Calculations on the Cu_Ga defect in hexagonal gallium nitride (lowest formation energy configuration for each q) with HSE06 (remark: a doubtful electronic state; not checked against measurements) yield a thermodynamic transition level ε(+1/0) relative to the valence band maximum at a hydrostatic volumetric strain of -1.5% of 0.350 eV, a thermodynamic transition level ε(+1/0) relative to the valence band maximum at a hydrostatic volumetric strain of +1.5% of 0.365 eV, a (+1/0) charge transition level above the VBM at -2% biaxial strain in the (001) plane of 0.153 eV, a (+1/0) charge transition level above the VBM at +2% biaxial strain in the (001) plane of 0.240 eV, an ε(+1/0) − E_VBM for the lowest-energy orientation under [100] uniaxial stress at -1% strain of 0.283 eV and an ε(+1/0) − E_VBM for the lowest-energy orientation under [100] uniaxial stress at +1% strain of 0.287 eV.
Calculations on the Siᵢ defect in zinc-blende indium arsenide (q = +2, defect density 1×10²⁰ cm⁻³, without phonon-carrier scattering) with PBEsol (partly with r2SCAN force constants) + T-matrix and Boltzmann transport (remark: the same calculation in r2SCAN missed its lab check on dopants that give free carriers; the defect's scattering is probably a little low; the host's gap nearly or wholly closes in this functional) yield a lattice thermal conductivity (LTC) at T = 200 K of 20.1 W/mK, a lattice thermal conductivity (LTC) at T = 400 K of 10.2 W/mK and a lattice thermal conductivity (LTC) at T = 600 K of 6.66 W/mK.
Calculations on a Zn atom (bonded to 4 O at 1.89 to 2.01 Å) in amorphous mixed oxide of indium, gallium and zinc in the atomic proportions 1:1:4 (no defects, quench #1) with LAK on r2SCAN geometries (remark: such values missed their lab check; a learned potential made the glass) yield a zinc-67 quadrupolar coupling C_Q of 12.8 MHz.
Calculations on the etch reaction ZrF4(s) + HNMe2(g) → ZrF3(NMe2)(g) + HF(g) of bulk ZrF4 in C2/c with RPBE//r2SCAN+rVV10 (remark: only r2SCAN+rVV10 has a lab check's verdict) yield an overall reaction energy, normalized per atom removed of 1.57 eV.